| compound | space group | case | functional | remark | result |
|---|---|---|---|---|---|
| rhombohedral yttrium oxide fluoride(0001) surface | #166 | - | r2SCAN | - | ΔE_ads(H2O) at a metal/metalloid cation site -0.61 eV; ΔE_ads(NH3) at a metal/metalloid cation site -0.61 eV; adsorption energy difference (H2O minus NH3) at a metal or metalloid cation site 0.00 eV |
| LiNi3O4(1 0 0) surface | #12 | - | r²SCAN+U | with the H2O split | ΔE_ads(H2O) at a metal/metalloid cation site -2.00 eV; adsorption energy difference (H2O minus NH3) at a metal or metalloid cation site -0.65 eV |
| PbTiO4(1 0 0) surface | #109 | - | r2SCAN | with the H2O split | ΔE_ads(H2O) at a metal/metalloid cation site -1.39 eV; adsorption energy difference (CO minus H2O) at a metal or metalloid cation site 1.01 eV |
| spiroffite (Mn2Te3O8) | - | (0 0 1) surface | r²SCAN+U | with the H2O split | ΔE_ads(H2O) at a metal/metalloid cation site -0.52 eV; adsorption energy difference (H2O minus NH3) at a metal or metalloid cation site 0.13 eV |
| Ruddlesden-Popper Sr3Fe2O6(0 0 1) surface | - | - | r2SCAN | with the H2O split | ΔE_ads(H2O) at a metal/metalloid cation site -0.97 eV; adsorption energy difference (H2O minus NH3) at a metal or metalloid cation site -0.39 eV |
| ZnMnTi2O6(0001) surface | #146 | - | r²SCAN+U | - | ΔE_ads(H2O) at a metal/metalloid cation site -0.88 eV; ΔE_ads(CO) at a metal/metalloid cation site -0.45 eV; adsorption energy difference (CO minus H2O) at a metal or metalloid cation site 0.43 eV |
| CaVO2(10-14) surface | #166 | - | r2SCAN | with the H2O split | ΔE_ads(H2O) at a metal/metalloid cation site -1.04 eV; adsorption energy difference (H2O minus NH3) at a metal or metalloid cation site -0.27 eV |
| GeV3O9 | Cc | (010) surface | r²SCAN+U | with the H2O split | ΔE_ads(H2O) at a metal/metalloid cation site -2.03 eV; adsorption energy difference (H2O minus NH3) at a metal or metalloid cation site 0.14 eV |
| BaGd2NiO5(0 1 0) surface | #71 | - | r²SCAN+U | with the H2O split | ΔE_ads(H2O) at a metal/metalloid cation site -1.67 eV; adsorption energy difference (CO minus H2O) at a metal or metalloid cation site 1.35 eV |
| Ca2VO3 | P-3m1 | (10-12) surface, on: cation, u: V 3 | r²SCAN+U with 3 eV on V | with the H2O split | ΔE_ads(H2O) at a metal/metalloid cation site -1.06 eV; adsorption energy difference (CO minus H2O) at a metal or metalloid cation site 0.29 eV |
| ScV2O6(1 0 1) surface | #11 | on: cation | r²SCAN+U | with the H2O split | ΔE_ads(H2O) at a metal/metalloid cation site -1.22 eV; adsorption energy difference (CO minus H2O) at a metal or metalloid cation site 0.61 eV |
| Ba3SrTa2O9(01-12) surface | #164 | - | r2SCAN | - | ΔE_ads(H2O) at a metal/metalloid cation site -1.08 eV; ΔE_ads(NH3) at a metal/metalloid cation site -0.95 eV; adsorption energy difference (H2O minus NH3) at a metal or metalloid cation site -0.13 eV |
| BiNiO4(1 0 0) surface | #109 | - | r²SCAN+U | with the H2O split | ΔE_ads(H2O) at a metal/metalloid cation site -1.42 eV; adsorption energy difference (CO minus H2O) at a metal or metalloid cation site 1.07 eV |
| Fe3CrV4O16(1 1 0) surface | #5 | - | r²SCAN+U | - | ΔE_ads(H2O) at a metal/metalloid cation site -1.03 eV; ΔE_ads(CO) at a metal/metalloid cation site -0.67 eV; adsorption energy difference (CO minus H2O) at a metal or metalloid cation site 0.36 eV |
| CaCo2O4(2 1 1) surface | #88 | - | r²SCAN+U | with the H2O split | ΔE_ads(H2O) at a metal/metalloid cation site -2.06 eV; adsorption energy difference (CO minus H2O) at a metal or metalloid cation site 1.05 eV |
| TbVO4 (terbium orthovanadate) | #88 | (0 0 1) surface | r2SCAN | - | ΔE_ads(H2O) at a metal/metalloid cation site -1.07 eV; ΔE_ads(NH3) at a metal/metalloid cation site -1.02 eV; adsorption energy difference (H2O minus NH3) at a metal or metalloid cation site -0.06 eV |
| 3R-copper aluminum dioxide(01-12) surface | - | - | r2SCAN | - | ΔE_ads(H2O) at a metal/metalloid cation site -0.82 eV; ΔE_ads(NH3) at a metal/metalloid cation site -1.04 eV; adsorption energy difference (H2O minus NH3) at a metal or metalloid cation site 0.23 eV |